Calculated properties

fully strained In₀.₅Al₀.₅As epilayer on In₀.₅Ga₀.₅As(001), mean line of the regular In atoms inside the In0.5Ga0.5As in a stack by PBEsol on HSE06 geometries (remark: one small model of the interface; the alloy is an ordered stand-in) -> standard deviation over atoms of the initial-state In 3d shift 0.00 eV
HfO₂ on the In-terminated InP(001) surface, mean line of the regular In atoms inside the InP in a stack by PBEsol on HSE06 geometries (remark: one small model of the interface) -> standard deviation over atoms of the initial-state In 3d shift 0.05 eV